DFT results

At the DFT (r2SCAN) level, a N atom occupying a Se lattice site (N_{Se}) in cubic ordered ZnSe₀.₂₅S₀.₇₅ (space group P4̄3m) (an ordered alloy) (remark: this charge state isn't settled) shows a dNN(N–Zn) at q = 0 of 1.98 Å and an off-centre displacement of the N atom at charge 0 of 0.03 Å. At the DFT (r2SCAN) level, a N atom occupying a Se lattice site (N_{Se}) in cubic ordered Mg₀.₁₂₅Zn₀.₈₇₅Se (space group F4̄3m) (an ordered alloy, on the 16e site with 3 Zn + 1 Mg neighbours at a mean 2.47 Å) shows a dNN(N–Zn) at q = 0 of 2.04 Å and an off-centre displacement of the N atom at charge 0 of 0.16 Å.